Simulation summary

Q: What does r2SCAN+rVV10 give for a freestanding (111)-oriented HfO2 thin film 4 cation layers thick, cut from the ferroelectric orthorhombic Pca2_1 phase (P_s along c, 1 × (F⁻ adsorbed on the + face, F replacing O on the − face) per cell of area 45 Å²) (remark: not checked against measurements; the k-mesh can miss a band edge)?
A: The ionisation potential at the positive polar surface is 7.62 eV, the ionization energy of the negative polar surface is 7.03 eV, the electron affinity χ of the positively poled surface is 2.92 eV, the depth of the conduction band minimum below the vacuum level of the negative polar face is 2.34 eV and the computed band gap (counting any surface states) is 4.7 eV.